Calculated properties

formula & system & functional & remark & isotropic hyperfine coupling constant of ¹⁷⁷Hf [MHz] & ¹⁷⁷Hf anisotropic hyperfine parameter b (A∥ = a + 2b) [MHz] \\
\hline
monoclinic HfO$_{2}$ & complex of a N substitutional on O and a C substitutional on O (NO–CO), charge 0, spin 1/2, on the O site with 4 Hf at a mean 2.20 Å and the O site with 3 Hf at a mean 2.08 Å, about C1 symmetry, nucleus: Hf with 6 O at 2.02 to 2.36 Å and 1 C at 2.31 Å, 2.31 Å from the atom with the most spin & r²SCAN on HSE06 geometries & this charge is never the stable one; the isotropic part lacks core polarization & -35.3 & 1.85 \\